DFT results

DFT-r2SCAN run on InGaZnO4 (amorphous), O atom (neighbours Ga at 1.81 Å (which has 3 O), Zn at 1.95 Å (4 O), In at 2.05 Å (5 O); 3.09 Å from the defect) at an O vacancy (charge +1; the missing O was bonded to 1 In, 2 Ga and 1 Zn; nearest metals Ga at 1.8 Å, Zn at 2.1 Å, In at 2.3 Å, Ga at 2.3 Å and Ga at 3.4 Å) (remark: a learned potential made the glass; it may ionize in a larger cell; this form is never the stable one in HSE06) finished: s-like net spin within the atom's PAW radius = 0.006 electrons, p-electron spin moment of the atom within its PAW sphere = 0.039 electrons